AgCN (silver cyanide) (#160) was studied in r²SCAN, of the electrons alone, at long wavelengths, where its refractive index equals 1.829 and its double refraction equals 0.384. When AgCN (R3m) is measured, the refractive index is 1.685 (at 589 nm, in the basal plane, 298 K).